| Formula | System | Theory | Remark | Log10 of the equilibrium fractional coverage by the intact molecule, ignoring reactions (250 °C) |
|---|---|---|---|---|
| hydroxylated monoclinic HfO2(-111), with 2.3 terminal OH and 2.3 bridging OH per nm² | (cyclopentadienyl)tris(dimethylamido)hafnium adsorbed, 1.31 nm² cell, gas at 10 Pa | transition-state theory on r2SCAN+rVV10 | not checked against measurements | -5.2 |